Computed values

| Formula | Symmetry | Method | Result | measured |
|---|---|---|---|---|
| ScCuO2 | P-421m | RS-DDH | computed E_gap 2.29 eV | ScCuO2 (phase not stated): optical gap = 3.3 eV |
| Ba₂AuN | R3m | GW (G₀W₀@r2SCAN) | computed minimum direct band gap 1.306 eV | - |
| RbSbTe₂ | R3m | HSE03 | computed E_gap 0.92 eV | - |
| Mg2Pd2Zn | Immm | PET-OMat-S (machine-learned potential) | enthalpy of formation -0.56 eV/atom | - |